First-principles data

- RhPt2B in Pmmn, (100) surface, 8.3 Å film: PBEsol (remark: doubtful: the cells may differ in a second way, such as a distortion that only some of them made, so their differences needn't come from the stated change) γ_surf 2.2 J m⁻²
- orthorhombic WNb in Cmmm, (010) face, 9.1 Å thin film: rMS-RPBEl γ_surf 2.8 J m⁻²
- tetragonal Al₂Ru in I4/mmm, (001) face, 16.8 Å thin film: MACE-MPA-0 (machine-learned potential) γ_surf 1.6 J m⁻²
- orthorhombic BiCu₃S₄ in Pmn2₁, (110) face, 9.9 Å thin film: PBEsol γ_surf 0.3 J m⁻²
- orthorhombic Sn₂BaTe₃ in Pmc2₁, (110) face, 4.1 Å thin film: r2SCAN+SOC (remark: doubtful: it includes the strain energy of another functional's geometry) γ_surf 0.2 J m⁻²
- TaPd3 in Pmmn, (100) surface, 11.3 Å film: r2SCAN γ_surf 1.9 J m⁻²
- MoCr in Pm-3m, (110) surface, 8.4 Å film: HSE06 (remark: doubtful: it includes the strain energy of another functional's geometry) γ_surf 3.5 J m⁻²
- cubic cerium dioxide, (111) face, 15.6 Å thin film: PBEsol γ_surf 0.8 J m⁻²; vs experiment: CeO2 (Fm-3m): mean surface energy 0.86 J/m² (surface enthalpy, hydrated surface, averaged over facets, calorimetry on nanoparticles)
- orthorhombic CuAu₂Ca₂ in Immm, (100) face, 8.4 Å thin film: r2SCAN γ_surf 0.9 J m⁻²
- orthorhombic ZnMgS₂ in Pnma, (010) face, 5.5 Å thin film: HSE06 γ_surf 0.7 J m⁻²
- tetragonal PdRhAs in P4/nmm, (100) face, 9.6 Å thin film: PET-OMat-S (machine-learned potential) γ_surf 1.1 J m⁻²
- Hf2NiP in P21/m, (010) surface, 3.6 Å film: MACE-MPA-0 (machine-learned potential) γ_surf 2.0 J m⁻²
- hexagonal NiCo₂Ir in P-6m2, (11-20) face, 3.9 Å thin film: r2SCAN+rVV10 (remark: doubtful: it includes the strain energy of another functional's geometry) γ_surf 2.9 J m⁻²
- HfZr3NbN5 in I4mm, (110) surface, 9.0 Å film: HSE06 (remark: doubtful: it includes the strain energy of another functional's geometry) γ_surf 1.4 J m⁻²
- tetragonal CuCoTi₆ in I4/mmm, (100) face, 4.2 Å thin film: EAM (force field) γ_surf 1.5 J m⁻²
- IrRhZnSn in F-43m, (110) surface, 4.4 Å film: r2SCAN+SOC (remark: doubtful: it includes the strain energy of another functional's geometry) γ_surf 1.4 J m⁻²
- B-Ta2O5 in C2/c, (001) surface, 8.1 Å film: PBEsol γ_surf 1.6 J m⁻²
- rhombohedral Ni₄Pd₂Co in R3m, (11-20) face, 3.9 Å thin film: r2SCAN γ_surf 2.0 J m⁻²
- tetragonal Sr₅O₄ in I4/m, (101) face, 8.8 Å thin film: r2SCAN+D3(BJ)-ATM γ_surf 0.7 J m⁻²
- beta-ZrSi in Cmcm, (100) surface, 7.5 Å film: HISS (remark: doubtful: it includes the strain energy of another functional's geometry) γ_surf 2.6 J m⁻²
- Sc2AsSb in R-3m, (11-20) surface, 3.9 Å film: PBEsol γ_surf 1.1 J m⁻²
- monoclinic MgSr₈Ba₂ in C2/m, (100) face, 8.3 Å thin film: PBEsol γ_surf 0.4 J m⁻²
- orthorhombic Cu₆Pd₅Pt in Cmmm, (010) face, 6.3 Å thin film: HSE06 (remark: doubtful: it includes the strain energy of another functional's geometry) γ_surf 1.4 J m⁻²
- trigonal WNbTa₂C₂ in P3m1, (11-20) face, 6.2 Å thin film: PET-OMat-S (machine-learned potential) γ_surf 3.2 J m⁻²
- tetragonal Cr₇V in I4/mmm, (100) face, 10.0 Å thin film: PET-OMat-S (machine-learned potential) γ_surf 3.2 J m⁻²
- monoclinic ZnAgNiLa₂ in P2₁/m, (001) face, 6.9 Å thin film: WC (remark: doubtful: it includes the strain energy of another functional's geometry) γ_surf 1.0 J m⁻²
- monoclinic In₂Nb₅ in C2/m, (001) face, 14.7 Å thin film: r2SCAN+SOC γ_surf 2.1 J m⁻²
- tetragonal ScY₄S₄ in I4/m, (101) face, 9.1 Å thin film: r2SCAN γ_surf 1.2 J m⁻²
- tetragonal Co₄MnGe₆ in I-42m, (001) face, 8.5 Å thin film: PET-OMat-S (machine-learned potential) γ_surf 1.4 J m⁻²
- rhombohedral W₄C₃ in R-3m, (11-20) face, 7.5 Å thin film: PET-OMat-S (machine-learned potential) γ_surf 2.3 J m⁻²
- monoclinic WRb₂F₄Cl₂ in C2/m, (010) face, 9.2 Å thin film: r2SCAN+SOC (remark: doubtful: it includes the strain energy of another functional's geometry) γ_surf 0.3 J m⁻²
- orthorhombic LiNaTe in Pnma, (001) face, 8.3 Å thin film: PBEsol γ_surf 0.4 J m⁻²